{"formula": "O-site Cl dopant in a-InGaZnO4 (270 K/ps quench)", "case": "on a host O site, original nearest neighbours Zn (1.87 Å), Zn (1.98 Å), In (2.08 Å) and In (2.22 Å)", "xc": "HSE06", "remark": "a learned potential made the glass; not checked against measurements; one site in one model; one of its charges may have a lower form; includes a lasting rearrangement of the glass", "Ec − ε(+/-) [eV]": -0.67}
{"formula": "oxygen vacancy in amorphous mixed In–W oxide, metal ratio In:W = 5:1", "case": "avg. of 3 O sites, NN = 2 In", "xc": "HSE06", "remark": "a learned potential made the glass; not checked against measurements; the RPA puts such levels lower in energy; single trapped electrons weren't searched, and may be lower in hybrids; leaves out sites that trap nothing; at some sites another trap is over 1 eV lower", "Ec − ε(2+/0) [eV]": -0.17, "energy of the conduction band minimum relative to the (+2/0) transition level, after any downhill hop at each charge [eV]": -0.17}
{"formula": "H at an interstitial site in amorphous In-Ge oxide (In:Ge = 5:1 at. ratio)", "case": "155-atom supercell, sample 2", "xc": "DD-PBE0", "remark": "a learned potential made the glass; not checked against measurements; corrected for the glass's own relaxation", "(+1/-1) CTL below the CBM (minimum-energy site for each charge, hydridic H only at -1) [eV]": -1.18, "(+1/-1) charge transition level below the conduction band minimum, between the most stable site of each charge state [eV]": -0.62}
{"formula": "fluorine substituting for oxygen in amorphous gallium zinc oxide with Ga:Zn = 5:1", "case": "O site, originally CN = 3 with r(O–Ga) = 1.79, 1.88, 1.91 Å", "xc": "HSE06", "remark": "a learned potential made the glass; not checked against measurements; one site in one model; one of its charges may have a lower form; it settled at another place or with other bonds", "Ec − ε(+/-) [eV]": 0.42}
{"formula": "substitutional F at the O site in a-InGaZnO with In:Ga:Zn = 1:3:2", "case": "O site coordinated by one Ga (1.85 Å), two In (2.06, 2.12 Å) and one Zn (2.47 Å) in the pristine host", "xc": "DD-PBE0", "remark": "a learned potential made the glass; not checked against measurements; one site in one model; one of its charges may have a lower form; the ion has left its site, so it's more like an interstitial near a neutral vacancy; it settled at another place or with other bonds", "Ec − ε(+/-) [eV]": -0.31}
{"formula": "ferroelectric lithium tantalate", "sg": "R3c, No. 161", "case": "B_i", "xc": "DD-RSH-CAM", "remark": "a lower state may be missing; this method missed its lab check", "Ec − ε(+/-) [eV]": 0.62}
{"formula": "V_O+H complex in a-InHfO with In:Hf = 5:1", "case": "mean value over the sites", "xc": "DD-PBE0", "remark": "a learned potential made the glass; not checked against measurements; leaves out sites that trap nothing, so probably too deep for the whole film; some of its traps are shallow in r2SCAN, and may ionise in a larger cell", "Ec − ε(+/-) [eV]": -0.35, "energy of the conduction band minimum relative to the (+1/-1) transition level, after any downhill hop at each charge [eV]": -0.45}
{"formula": "F on O's site in amorphous In-Ga oxide (In:Ga = 2:1)", "case": "at an O site originally bonded to In at 2.12 Å, In at 2.15 Å, In at 2.24 Å, In at 2.26 Å", "xc": "HISS", "remark": "a learned potential made the glass; not checked against measurements; one site in one model; one of its charges may have a lower form; it settled at another place or with other bonds; includes a lasting rearrangement of the glass", "Ec − ε(+/-) [eV]": -0.95}
{"formula": "B-niobium pentoxide", "sg": "C2/c, No. 15", "case": "Zn_i", "xc": "DD-RSH-CAM", "remark": "a lower state may be missing; this method missed its lab check", "Ec − ε(2+/+) [eV]": 0.56}
{"formula": "oxygen interstitial (O_i) in a-In-Ga-Zn-O with In:Ga:Zn = 5:1:6", "case": "at a site where it rests at charge 0 as a peroxide ion, with O bonded to Ga at 1.88 Å, In at 2.37 Å, and O bonded to Zn at 2.01 Å, Zn at 2.12 Å, In at 2.36 Å", "xc": "HSE06", "remark": "a learned potential made the glass; not checked against measurements, and a related check on crystals missed; a single hole may be bound too weakly; one site in one model; includes a lasting rearrangement of the glass", "Ec − ε(-/2-) [eV]": 0.87}
{"formula": "O-vacancy defect in a-In-Ga-Zn-O of metal composition In:Ga:Zn = 4:1:1 (atomic)", "case": "174-atom supercell, sample 3", "xc": "HSE06 (relaxed in HSE06)", "remark": "a learned potential made the glass; not checked against measurements; the RPA puts such levels lower in energy", "(+2/0) charge transition level below the conduction band minimum, between the most stable site of each charge state [eV]": -0.32}
{"formula": "interstitial O2 in a-InGaZnO with In:Ga:Zn = 1:1:2", "case": "at a site beside a void where it rests at charge 0 as a triplet O2 molecule, with O bonded to Zn at 2.38 Å, Zn at 2.41 Å, and O bonded to no metal", "xc": "DD-PBE0", "remark": "a learned potential made the glass; not checked against measurements, and a related check on crystals missed; one site in one model", "Ec − ε(0/2-) [eV]": 1.12, "Ec − ε(0/-) [eV]": 1.06, "Ec − ε(-/2-) [eV]": 1.18}
{"formula": "O-vacancy defect in a-In-Al-Zn-O of metal composition In:Al:Zn = 3:1:2 (atomic)", "case": "avg. of 3 O sites, NN = 1 In + 1 Al + 2 Zn", "xc": "HSE06", "remark": "a learned potential made the glass; not checked against measurements; the RPA puts such levels lower in energy; some of its traps are shallow in r2SCAN, and may ionise in a larger cell", "Ec − ε(2+/0) [eV]": -0.51, "energy of the conduction band minimum relative to the (+2/0) transition level, after any downhill hop at each charge [eV]": -0.56, "trap depth of ε(+2/0) below the CBM, no hop between the two charge states [eV]": -0.29}
{"formula": "O-vacancy defect in a-Al-Sn-Zn-O of metal composition Al:Sn:Zn = 1:2:4 (atomic)", "case": "mean value over the sites", "xc": "HISS", "remark": "a learned potential made the glass; not checked against measurements", "Ec − ε(2+/0) [eV]": 0.60, "energy of the conduction band minimum relative to the (+2/0) transition level, after any downhill hop at each charge [eV]": 0.47, "trap depth of ε(+2/0) below the CBM, no hop between the two charge states [eV]": 0.67}
{"formula": "interstitial H in amorphous In-Sn oxide (In:Sn = 1:1)", "case": "mean over sites", "xc": "r2SCAN", "remark": "a learned potential made the glass; not checked against measurements; the RPA puts such levels lower in energy", "conduction band minimum minus the (+1/-1) transition level (hydride centers only at charge -1) [eV]": -1.64}
{"formula": "Fe_B defect in a freestanding h-BN monolayer", "xc": "HSE06", "remark": "the conduction band edge is a weakly bound state; such values missed their lab check", "Ec − ε(+/0) [eV]": 6.05, "Ec − ε(0/-) [eV]": 2.04}
{"formula": "oxygen interstitial (O_i) in a-In-Ga-Zn-O with In:Ga:Zn = 2:1:1", "case": "where, in charge state 0, a peroxide bond joins an O lying 2.01 Å from Ga and 2.18 Å from In to an O lying 2.20, 2.21 and 2.60 Å from three In atoms", "xc": "DD-PBE0", "remark": "a learned potential made the glass; not checked against measurements, and a related check on crystals missed; one site in one model; includes a lasting rearrangement of the glass", "Ec − ε(0/2-) [eV]": 1.21, "ε(0/2-) − Ev [eV]": 2.10}
{"formula": "alpha-arsenic telluride", "sg": "C2/m, No. 12", "case": "I_Te, Wyckoff letter i, multiplicity 4, bonded to 3 As, mean bond length 2.82 Å", "xc": "HSE06", "remark": "a lower state may be missing; spin-orbit coupling matters here, and is left out; this method missed its lab check", "Ec − ε(+/-) [eV]": 0.30}
{"formula": "H at an interstitial site in amorphous Sn-Zn oxide (Sn:Zn = 1:2 at. ratio)", "case": "154-atom supercell, sample 1", "xc": "r2SCAN", "remark": "a learned potential made the glass; not checked against measurements; the RPA puts such levels lower in energy", "(+1/-1) CTL below the CBM (minimum-energy site for each charge, hydridic H only at -1) [eV]": -0.87}
{"formula": "hydrogen interstitial (H_i) in a-In-Si-Zn-O with In:Si:Zn = 3:1:2", "case": "mean across samples", "xc": "r2SCAN", "remark": "a learned potential made the glass; not checked against measurements; the RPA puts such levels lower in energy", "(+1/-1) CTL below the CBM (minimum-energy site for each charge, hydridic H only at -1) [eV]": -0.90}
{"formula": "fluorine substituting for oxygen in amorphous indium zinc oxide with In:Zn = 1:2", "case": "at an O site with original bond lengths of 1.92, 1.99 and 2.08 Å (Zn–O) and 2.10 Å (In–O)", "xc": "HSE06", "remark": "a learned potential made the glass; not checked against measurements; one site in one model; one of its charges may have a lower form", "Ec − ε(+/-) [eV]": -1.11}